Calculated properties

Crystal  Symmetry  System  Functional  Remark  Result
elementary step CCHCHCHC(C)CHC* → CCHC(C)CHCHCC* + H* on O-covered Ru(0001) with 3.9 preadsorbed O atoms per nm²  -  slab cell with a surface area of 1.02 nm²  RPBE//rev-vdW-DF2  not checked against measurements; the layer rearranges into a higher form than its reference, and a lower one may exist  reaction energy at infinite separation of the adsorbed species 1.04 eV
gas-phase reaction Ti(iBu)(OMe)3 → Ti(OMe)3 + iBu  -  -  a collision-limit estimate on PBE0-D3(BJ)  not checked against measurements  log10 of the upper-bound first-order rate constant (s⁻¹) in the high-pressure limit at 200 °C -2.0; log10 of the upper-bound first-order rate constant (s⁻¹) in the high-pressure limit at 300 °C 2.2; log10 of the upper-bound first-order rate constant (s⁻¹) in the high-pressure limit at 400 °C 5.2
amorphous phase of In-Ga-Zn-O with 4:1:1 cation stoichiometry  -  O atom (bonded to 4 In; 3.27 Å from the defect) at an O vacancy holding one H (charge +1; as H on metal; the missing O was bonded to 2 In and 1 Ga; nearest metals In at 2.0 Å, In at 2.2 Å, Ga at 2.9 Å, In at 3.3 Å and In at 3.9 Å)  r2SCAN  not checked against measurements; a learned potential made the glass; includes a lasting rearrangement of the glass; without the cell's charged background, about 0.2 eV higher per unit of positive charge; with the core hole its sign may differ  initial-state O 1s core-level binding energy shift relative to the O average in the defect-free film 0.21 eV; ΔEB(O 1s, initial state) with respect to the same site in the defect-free cell 0.03 eV
5-layer stack of MoS2 in AbA BcB CaC AcA CbC stacking  -  stacking notation starts at the bottom, capitals mark anions  LDA  not checked against measurements  VBM relative to the vacuum level above -5.523 eV; conduction band edge with respect to the vacuum level above the slab -4.735 eV
loss of H⁺ from [AsO(OH)2]⁻ to give [AsO2(OH)]²⁻ in aqueous solution  -  -  r2SCAN-D4/SMD//B3LYP-D4 with 12 explicit outer waters  the same calculation in ωB97M-V/SMD missed its lab check; the method's mean absolute error on like measurements is 2.6 log units  acid ionization constant (pK_a) at 25 °C 11.2
Si-I  -  substitutional N, defect charge -1, N in a relaxed off-site position, scattering by free carriers excluded, 1e20 defects per cm³  HSE06 (partly with r2SCAN force constants) + T-matrix and Boltzmann transport  the same calculation in r2SCAN missed its lab check on dopants that give free carriers; from a small supercell, whose images affect the defect strongly  relative decrease in lattice thermal conductivity κL at 300 K 58 %; increase in inverse thermal conductivity at 300 K 8.0 m K/kW
W(110) (clean surface)  -  reaction [C4H11O3Si]* + Mo(CO)6 → [C4H11O3Si]Mo(CO)5* + CO at a full inhibitor layer of butyltrihydroxysilane (bound by Si(nBu)(OH)3 → SiC4H11O3* + ½ H2; 5.4 per nm²), A = 1.48 nm², P = 10 Pa  transition-state theory on rev-vdW-DF2//r2SCAN+rVV10  not checked against measurements; from a constrained structure, not a true saddle; with estimated vibrations  activation energy of the reaction from the adsorbed state, from the local Arrhenius slope at 250 °C 4.51 eV; log10[k(250 °C)/s⁻¹] for the adsorbed precursor state reacting -33.5; log10 of the fraction of impinging molecules that react at 250 °C -47.6
the reaction chain-C6* → 2 CCC* on Si-terminated TaSi2(10-12)  -  chain-C6: a chain of bare carbon atoms  rev-vdW-DF2  the surface itself rearranges; a much lower path may exist  C···C distance in the TS, breaking bond 1.97 Å; absolute value of the transition-state imaginary frequency, frozen slab 448 cm-1; net Bader charge of the adsorbate at the transition state -4.37 e; ZPVE correction to the forward barrier height -0.10 eV
O vacancy near the Al2O3/4H-SiC(0001) interface  -  2.2 Å into the amorphous Al2O3 from interface 2, the C face, (000-1), of 4H-SiC against Al2O3, at a site bonded to 3 Al, Fermi level at the VBM of 4H-SiC, against O2 molecules  HISS  one site in one model; not checked against measurements  ΔEf, charge state 0 6.50 eV
wurtzite-type CoO(0001) surface with a bridging OH coverage of 5.7 nm⁻² (model of the native oxide of Co)  -  reaction O-H* + Ru(EtCp)2 → O-Ru(EtCp)* + EtCpH (Ru(EtCp)2 = bis(ethylcyclopentadienyl)ruthenium) at a full inhibitor layer of acetylacetone (enol) (bound by Hacac + OH* → C5H7O2* + H2O; 2.8 per nm²), less one molecule per cell,, in-plane cell area 1.40 nm²  r2SCAN+rVV10  not checked against measurements; other bonds change too  reaction energy with the products still adsorbed, referenced to the separated reactants 1.31 eV; ΔE, separated reactants → separated products 2.40 eV
isolated neutral Li–Lu diatomic system  -  head-on impact, CM-frame energies, lowest electronic state obtained  scalar-relativistic MP2  not checked against measurements  distance of closest approach at 1000 eV 0.3435 Å; distance of closest approach at 3000 eV 0.2167 Å
the aqueous equilibrium [Pd(H2O)4]²⁺ + C2H3O2⁻ ⇌ [Pd(C2H3O2)(H2O)3]⁺ + H2O  -  ligand, in any protonation state: acetate  ωB97M-V/SMD//B3LYP-D4 with no outer waters  this method missed its lab check; the method's mean absolute error on like measurements is 8.1 log units  common logarithm of the equilibrium binding constant at 25 °C 14.7; ΔrG⦵(25 °C) -83.8 kJ mol⁻¹
NiAl thermal ALD on Al/Ni-terminated NiAl(110) using Ni(allyl)Cp followed by Al(C2H5)3  -  doses: 10 Pa for 2 s then 100 Pa for 10 s, with 5 s purges  a mean-field microkinetic model on optB88-vdW//rev-vdW-DF2 (worse than guessing on published processes)  this model missed its lab check; the model has no sink for the precursor's carbon, so any that stays limits growth; no growth of NiAl, with solid C favoured; that may be false, as this functional puts deposition too far uphill  net Al growth per cycle at 300 °C 0.00 atoms/nm²; net Ni growth per cycle at 300 °C 0.00 atoms/nm²; net Al growth per cycle at 400 °C 0.00 atoms/nm²; net Ni growth per cycle at 400 °C 0.00 atoms/nm²
Pd-In compound Pd2In3  P-3m1  -  r2SCAN + Boltzmann transport  this method missed its lab check  a-axis phonon-limited resistivity at 373 K 9.77 μΩ-cm; phonon-limited electrical resistivity along c at 373 K 15.0 μΩ-cm; orientationally averaged phonon-limited resistivity at 373 K 11.1 μΩ-cm
glassy ZrF4  -  reaction Zr* + 4 F* + 4 SiCl4(g) → Zr vacancy + ZrCl4(g) + 4 SiFCl3(g) at a top Zr atom (originally bonded to 6 F), 1.39 nm² slab cell  HSE06-D3(BJ)//r2SCAN+rVV10  r2SCAN+rVV10 missed its lab check on which materials etch; one site of one small amorphous model  ΔE_overall per atom removed 1.55 eV
Ga vacancy with added 2 H near the interface of amorphous SiO2 on amorphous InGaZnO4 (model 2)  -  a-InGaZnO4 side of interface 1, d = 2.4 Å  r2SCAN  one site in one model; the defect moves or rebonds away from this site; includes a wider rearrangement of the stack; not checked against measurements  binding energy (positive if bound) relative to 2 separate atoms of interstitial H 5.0 Å into the amorphous InGaZnO4, Fermi level at the CBM of amorphous InGaZnO4 2.29 eV
atomic H adsorbed on Si-terminated tetragonal MoSi2(112) precovered with 2.4 N(CH3)2 per nm²  -  slab cell with a surface area of 1.24 nm²  optB88-vdW//rev-vdW-DF2  the same calculation in rev-vdW-DF2 missed its lab check on clean surfaces  formation energy with H2(g) as the reference state -0.43 eV; ΔE_ads relative to the clean surface (positive = weaker adsorption) 0.11 eV
α-cristobalite SiO2(101) with 4.9 Q3 silanols (single Si-OH) per nm²  -  reaction O-SiMe3* + ZrCl4 → O-ZrCl3* + SiMe3Cl (inhibitor's displacement; following O-H* + SiMe3(NMe2) → O-SiMe3* + HNMe2; the grafted Si is bonded to one O of the surface), in-plane supercell area 1.63 nm²  transition-state theory on r2SCAN+rVV10  not checked against measurements; a higher saddle may lie on the way  log10 k (s⁻¹) for barrier crossing from the adsorbed state, 400 °C -2.5
hydrogenated amorphous silicon carbonitride (SiCN:H) with 39% H (modelled as Si36N22C28H54)  -  reaction Si-H + H2 → Si-H + H2 of one molecule with one Si-H bond, lowest found in a search over such bonds  rev-vdW-DF2 on r2SCAN+rVV10 geometries  the same calculation in r2SCAN+rVV10 missed its lab check on reaction energies; the glass is a bond-switching model; an exchange, so it measures only a rearrangement of the glass  ΔEr (free gas + empty glass → reacted glass + free gaseous byproduct, < 0 if favorable) -0.45 eV
Mo(110) (clean surface)  -  reaction ZnEt2 → ZnC2H5* + C2H5* (ZnEt2 = diethylzinc), A = 1.12 nm², P = 10 Pa  transition-state theory on rev-vdW-DF2//r2SCAN+rVV10  this method missed its lab check on sticking probabilities; from a constrained structure, not a true saddle; with estimated vibrations  log10 of net reaction events per site per second at 150 °C, disregarding competing reactions -10.7; log10 of net reaction events per site per second at 250 °C, disregarding competing reactions -6.2; log10 of net reaction events per site per second at 350 °C, disregarding competing reactions -3.4; log10 of net reaction events per site per second at 450 °C, disregarding competing reactions -2.5
gaseous Si(iBu)F2  -  name: difluoro(isobutyl)silicon  ωB97M-V without VV10//ωB97X-D3(BJ)  -  magnitude of the dipole moment 2.67 D
the gas-phase dissociative ionization e⁻ + WO(NH2)2 → WO(NH2)⁺ + NH2 + 2 e⁻  -  -  CCSD(T)//ωB97X-D3(BJ)  not checked against measurements; some of this molecule's thresholds have a large triples correction; a ground state's spin is unsure  thermochemical onset at 0 K 12.30 eV
the reaction SiCl2OC(CH3)(CHC(CH3)(O))* → acac* + SiCl2* on Si-terminated IrSi(011) (axes b < a < c)  -  acac: acetylacetonate  optB88-vdW//rev-vdW-DF2  not checked against measurements  reaction energy at infinite separation of the adsorbed species -0.01 eV
h-BN-like GaN with 16.7% B substitution on the cation sublattice, layers constrained to be planar  -  epitaxially strained to the (0001) plane of the wurtzite phase at +2% biaxial strain, single Ga40B8N48 SQS  HSE06 on r2SCAN+rVV10 geometries  not checked against measurements  valence-band edge referenced to that of the wurtzite film, with anion-site alignment 0.16 eV; lowest unoccupied level with respect to that of the wurtzite film, using the anions for alignment -0.18 eV